[r²SCAN] In2Zr5N3 (space group R-3m): V/N = 16.3 Å3/atom
[r²SCAN] orthorhombic Mg5In2 (space group Ibam): V/N = 22.9 Å3/atom
[r²SCAN] tetragonal La4Pb2O (space group I4/mmm): V/N = 30.5 Å3/atom
[r²SCAN] cubic Mg16TiAl12 (space group I-43m): V/N = 19.3 Å3/atom